Simulation summary

* MnCu₄Te₄ (No. 12), (100) facet: r²SCAN electron work function 4.95 eV
* CoZr₂P (No. 11), (100) facet: r²SCAN electron work function 3.93 eV
* Zn₂Au₁₀Sr (No. 69), (001) facet: r²SCAN electron work function 4.49 eV
* CuY₄Te₃ (No. 166), (01-18) facet: r2SCAN+rVV10 electron work function 3.14 eV
* Hf2Zr3N4 (C2/m), (010) surface: r²SCAN electron work function 2.62 eV
* Ga₅PdTh (No. 123), (113) facet: r²SCAN electron work function 4.14 eV
* InRhMg₃ (No. 63), (010) facet: r²SCAN electron work function 3.64 eV
* Y₂Si (No. 63), (021) facet: r²SCAN electron work function 2.86 eV
* ThSi2-type YSi₂, (105) facet: r²SCAN electron work function 3.84 eV; vs observed: YSi2 (phase not stated): work function 3.48 eV (thermionic emission)
* Ir₅Ru₃ (No. 119), (116) facet: r²SCAN electron work function 5.15 eV
* B20 CoSi (P213), (201) surface, no spin: r²SCAN electron work function 4.89 eV; vs observed: CoSi (P213): work function 4.87 eV (polycrystal)
* Ta6Nb (R-3), (21-31) surface: r²SCAN electron work function 4.80 eV
* TiZrTe₄ (No. 10), (001) facet: optB86b-vdW electron work function 5.05 eV
* InSn3Bi (P21/m), (101) surface: RPBE electron work function 3.87 eV
* Sc₆SeS₅ (No. 12), (131) facet: r2SCAN+rVV10 electron work function 2.78 eV
* Pt₂LaSi₂ (No. 129), (103) facet: r2SCAN+rVV10 electron work function 3.97 eV
* ZnNiZr₄ (No. 97), (332) facet, no spin: r²SCAN electron work function 3.88 eV
* BiInTi₆ (No. 200), (321) facet: r²SCAN electron work function 3.62 eV
* Co₂ZrSi₂ (No. 139), (001) facet, no spin: GGA-PBEsol electron work function 3.48 eV
* V₃Ti₃C (No. 227), (100) facet: r²SCAN electron work function 3.47 eV
* AlBa₃O₅ (No. 140), (112) facet: r²SCAN electron work function 3.03 eV
* hexagonal Co2Ge (P63/mmc), (0001) surface: r²SCAN electron work function 4.35 eV
* Ta₂HfC (No. 65), (021) facet: r2SCAN+rVV10 electron work function 4.44 eV
* MoTi₂Ge₆ (No. 21), (201) facet: r²SCAN electron work function 4.29 eV
* AlMn₅ (No. 65), (100) facet: r²SCAN electron work function 4.34 eV
* Ta2OsB2 (P4/mnc), (212) surface: r²SCAN electron work function 4.43 eV
* CsCl-type GaNi, (111) facet, no spin: r²SCAN electron work function 4.64 eV
* CaCu5-type Fe₅Y, (30-31) facet: r²SCAN electron work function 3.61 eV
* Rh₂Sr₂Si (No. 15), (100) facet: r²SCAN electron work function 2.72 eV
* Ga₃Ag₂La (No. 191), (11-20) facet: r²SCAN electron work function 4.16 eV
* Mg2BiN (R-3m), (10-14) surface: r²SCAN electron work function 3.85 eV
* Al₂AuSc (No. 63), (130) facet: r2SCAN+rVV10 electron work function 4.19 eV